{"formula": "Tb2TmNbO7", "sg": "Cm", "xc": "DFT-PBE", "remark": "4f moments left out", "net moment [μB per atom]": 0.00}
{"formula": "calcium mercury oxide (CaHgO2)", "sg": "R-3m, no. 166", "xc": "DFT-PBE", "net moment [μB per atom]": 0.00}
{"formula": "Gd3MgN", "sg": "Pm-3m", "xc": "DFT-r2SCAN", "net moment [μB per atom]": 4.54}
{"formula": "cesium cadmium tin telluride (Cs2CdSnTe4)", "sg": "I-42m, no. 121", "xc": "r²SCAN+rVV10", "net moment [μB per atom]": 0.00}
{"formula": "Rb3SbTe4", "sg": "I-43m, no. 217", "xc": "DFT-r2SCAN", "net moment [μB per atom]": 0.00}
{"formula": "scandium vanadium fluoride (Sc2VF9)", "sg": "Cmmm, no. 65", "xc": "r²SCAN+U", "net moment [μB per atom]": 0.00}
{"formula": "fergusonite NbYO4", "sg": "C2/c, no. 15", "xc": "DFT-r2SCAN", "net moment [μB per atom]": 0.00}
{"formula": "Ta3CN", "sg": "P63mc, no. 186", "xc": "DFT-r2SCAN", "net moment [μB per atom]": 0.00}
{"formula": "lithium molybdenum oxide (LiMo2O4)", "sg": "P-1, no. 2", "xc": "r²SCAN+rVV10", "net moment [μB per atom]": 0.00}
{"formula": "Li2AgAs", "sg": "P63/mmc", "xc": "DFT-PBE", "net moment [μB per atom]": 0.00}
{"formula": "cobalt oxide (Co2O3)", "sg": "C2/m, no. 12", "xc": "r²SCAN+U", "net moment [μB per atom]": 0.00}
{"formula": "rubidium silver cobalt fluoride (RbAgCoF6)", "sg": "P4/nmm, no. 129", "xc": "r²SCAN+U", "net moment [μB per atom]": 0.00}
{"formula": "strontium yttrium tantalum oxide (Sr2YTaO6)", "sg": "R-3, no. 148", "xc": "r²SCANh", "net moment [μB per atom]": 0.00}
{"formula": "thorium tin sulfide (Th2SnS5)", "sg": "Pbam, no. 55", "xc": "r²SCAN+rVV10", "net moment [μB per atom]": 0.00}
{"formula": "Co2HTeO6", "sg": "P21, no. 4", "xc": "DFT-r2SCAN", "net moment [μB per atom]": 0.00}
{"formula": "copper indium selenide (CuIn5Se8)", "sg": "P-42m, no. 111", "xc": "r²SCAN+rVV10", "net moment [μB per atom]": 0.00}
{"formula": "B5SeS4", "sg": "C2/m, no. 12", "xc": "DFT-r2SCAN", "net moment [μB per atom]": 0.00}
{"formula": "Mn7Pd9", "sg": "I4/mmm", "xc": "DFT-r2SCAN", "net moment [μB per atom]": 0.28}
{"formula": "CuF3", "sg": "Pm-3m", "xc": "DFT-r2SCAN", "net moment [μB per atom]": 0.00}
{"formula": "potassium vanadium oxide (KVO2)", "sg": "I-42d, no. 122", "xc": "DFT-r2SCAN", "net moment [μB per atom]": 0.50}
{"formula": "Y-Ni-Zn compound Y2Ni3Zn14", "sg": "R-3m, no. 166", "xc": "DFT-r2SCAN", "net moment [μB per atom]": 0.00}
{"formula": "KNaPbBr4", "sg": "Imma", "xc": "DFT-r2SCAN", "net moment [μB per atom]": 0.00}
{"formula": "sodium aluminum fluoride (NaAlF4)", "sg": "Cmcm, no. 63", "xc": "DFT-HSE06", "net moment [μB per atom]": 0.00}
{"formula": "cobalt chromium oxide (CoCr2O7)", "sg": "Cmcm, no. 63", "xc": "r²SCAN+U", "remark": "the magnetic order is undecided", "net moment [μB per atom]": 0.00}